Calculated properties

VMn7C2 [P4/mmm] was studied in r2SCAN, where its density ρ equals 6.05 g/cm^3, its crystal binding energy relative to isolated atoms equals 4.37 eV per atom and its Fermi-level density of states equals 0.352 per eV per atom.